Calculated properties

| Compound | System | Theory | Remark | Axial nickel-61 hyperfine coupling constant b (convention A∥ = a + 2b) [MHz] |
|---|---|---|---|---|
| α-alumina | nickel interstitial defect (Ni(i)), charge +2, spin 1, about S6 symmetry, nucleus: Ni with 6 O at 1.97 Å and 2 Al at 2.24 Å, part of the defect and with the most spin | HSE06 | transition-metal guests' couplings missed their lab check; the orbital term is left out, and may be large | 5.33 |